Task: estimate the PBE result for tetragonal CsAl2I7 (No. 80).
Answer: mean atomic volume 77.5 Å^3/atom